[r2SCAN+rVV10 with HSE06 band edges] HfO2(111) (Fm-3m)/KDyS2(0001) (R-3m) (remark: 4f levels left out): Ev(HfO2) - Ev(KDyS2) = -4.80 eV, Ec(HfO2) - Ec(KDyS2) = -2.53 eV
[r2SCAN] GaN(0001)/TiPt3 interface: areal energy density of the interface = 1.18 J/m^2